{"formula": "Ta4CuGa", "sg": "I422, #97", "xc": "MS2", "density of states within about 0.2 eV of the Fermi level [states/eV per atom]": 0.657}
{"formula": "Pb3Si2", "sg": "R-3m, #166", "case": "constrained to the Sn3Si2 lattice", "xc": "TM", "density of states within about 0.2 eV of the Fermi level [states/eV per atom]": 0.141}